DFT results

| crystal | case | theory | remark | result |
|---|---|---|---|---|
| perovskite BaTiO3 | (001) film clamped to the lattice of SrRuO3, space group P4mm | r2SCAN+rVV10 | not checked against measurements | mean bond length of Ba 2.815 Å; shortest bond of Ba 2.770 Å; effective coordination number of Ba 11.7; largest displacement of Ba from its ideal site 0.13 Å; mean bond length of Ti 1.935 Å; shortest bond of Ti 1.822 Å |
| perovskite-phase BaTiO3 with 1 titanium substituted for barium and 1 barium vacancy for every 8 formula units | lowest-energy configuration found, zero stress, space group Pm | r2SCAN+rVV10 | not checked against measurements | mean bond length of Ba 2.790 Å; shortest bond of Ba 2.607 Å; effective coordination number of Ba 10.3; largest displacement of Ba from its ideal site 0.51 Å; mean bond length of Ti 1.914 Å; shortest bond of Ti 1.754 Å |
| perovskite BaTiO3 with 7 Zr for Ti in 8 formula units | one quasi-random cell, stress-free, space group P1 | r2SCAN+rVV10 | not checked against measurements; its symmetry isn't settled | mean bond length of Ba 2.947 Å; shortest bond of Ba 2.894 Å; effective coordination number of Ba 12.0; largest displacement of Ba from its ideal site 0.06 Å; mean bond length of Zr 2.093 Å; shortest bond of Zr 2.074 Å |
| the 180° domain wall on (110) in tetragonal BaTiO3 | at -1% biaxial strain across the polar axis | r2SCAN+rVV10 | - | mean bond length of Ba (inside a domain) 2.826 Å; mean bond length of Ti (inside a domain) 2.001 Å; mean bond length of Ba (at the wall) 2.825 Å; mean bond length of Ti (at the wall) 2.000 Å; mean bond length of Ba (at the moving wall's transition state) 2.824 Å; mean bond length of Ti (at the moving wall's transition state) 1.999 Å |